Calculated properties

DFT-r2SCAN run on Ca-Cu-Ga compound Ca₃Cu₆Ga₂ in Im3̄m, No. 229 finished: electrons per atom (filled shells, Cu 3d) = 9.8, band centre from the Fermi level (filled shells, Cu 3d) = -3.19 eV, electrons per atom (filled shells, Ga 4s) = 1.5, band centre from the Fermi level (filled shells, Ga 4s) = -6.69 eV, electrons per atom (filled shells, Ga 4p) = 3.2, band centre from the Fermi level (filled shells, Ga 4p) = -2.61 eV
r2SCAN+rVV10 shifted to the HSE06 gap run on rubidium gallium telluride (RbGaTe₂) in I4/mcm, No. 140 finished: calculated onset above band gap = 0.99 eV, onset of direct absorption at 10 per μm = 2.83 eV, direct absorption at 589 nm = 0.018 per μm, efficiency of an ideal solar cell 0.5 μm thick by direct absorption = 7.1 %
DFT-r2SCAN run on Ho-Pd-Ga compound HoPdGa₂ in Cmcm, No. 63 finished: mean Bader charge (Ho) = 1.59 e, mean Bader charge (Pd) = -1.15 e, mean Bader charge (Ga) = -0.22 e
DFT-HSE06 run on Cr(OH)F in P2₁2₁2₁, No. 19 finished: calculated least direct gap = 3.83 eV
DFT-r2SCAN run on yttrium scandium phosphide (YSc₂P₃) in Immm, No. 71 finished: bulk modulus = 97 GPa
r2SCAN+rVV10 shifted to the HSE06 gap run on cerium sulfide iodide in Pbca, No. 61 finished: onset of direct absorption at 1 per μm = 2.80 eV, calculated onset above band gap = 0.02 eV, onset of direct absorption at 10 per μm = 4.46 eV, direct absorption at 589 nm = 0.00 per μm, efficiency of an ideal solar cell 0.5 μm thick by direct absorption = 6.1 %
r2SCAN shifted to the HSE06 gap run on scandium(III) sulfide in R3̄c, No. 167 finished: onset of direct absorption at 1 per μm = 2.85 eV, calculated onset above band gap = 0.26 eV, onset of direct absorption at 10 per μm = 3.10 eV, direct absorption at 589 nm = 0.00 per μm, efficiency of an ideal solar cell 0.5 μm thick by direct absorption = 5.8 %
DFT-r2SCAN run on barium platinum silicide (BaPt₂Si₂) in Fddd, No. 70 finished: plasma frequency = 3.78 eV, rms Fermi velocity = 5.05 ×10⁵ m/s, resistivity times mean free path = 18.7 ×10⁻¹⁶ Ω m², lowest plasma frequency = 3.21 eV, highest plasma frequency = 4.30 eV, resistivity times mean free path along best axis = 16.0 ×10⁻¹⁶ Ω m²
DFT-r2SCAN run on La-Sc-Pt-Sn compound LaScPt₂Sn₂ in P3̄m1, No. 164 finished: colour CIELAB (L*) = 73, colour CIELAB (a*) = -2, colour CIELAB (b*) = 1, colour CIELAB (C*) = 2
DFT-r2SCAN run on Sc-Ti-Zn compound Sc₅TiZn₄ in P4/mmm, No. 123 finished: volume = 19.1 Å³ per atom
DFT-r2SCAN run on Mn-Ni-Zn compound MnNi₁₄Zn in Amm2, No. 38 finished: mean Bader charge (Mn) = 0.64 e, mean Bader charge (Ni) = -0.06 e, mean Bader charge (Zn) = 0.20 e
DFT-r2SCAN run on Ti-Ir-Al compound TiIrAl in P6̄2m, No. 189 finished: mean Bader charge (Ti) = 1.47 e, mean Bader charge (Ir) = -3.24 e, mean Bader charge (Al) = 1.78 e